DFT results

A dilute Ga impurity in Sc₅Ge₃ [P6₃/mcm, hexagonal] was studied in DFT (r2SCAN) (remark: it replaces Ge; with a chemical potential of -2.45 eV for the replaced atom), where its solution enthalpy referenced to the pure solute element equals -1.67 eV.

Within DFT (r2SCAN), a dilute Mn solute in L10 CoPt [P4/mmm] (remark: it replaces Co; with a chemical potential of -0.1 eV for the replaced atom) is found to have a solution enthalpy referenced to the pure solute element of -1.16 eV.

Within DFT (r2SCAN), a dilute Si impurity in hexagonal trinickel nitride (remark: it replaces Ni; with a chemical potential of 0.0 eV for the replaced atom) is found to have a solution enthalpy referenced to the pure solute element of 0.25 eV.

Within DFT (r2SCAN), a dilute Nb solute on Ta's site in Ta5N6 [P63/mcm] (remark: with a chemical potential of -1.7 eV for the replaced atom) is found to have a solution enthalpy referenced to the pure solute element of -1.77 eV.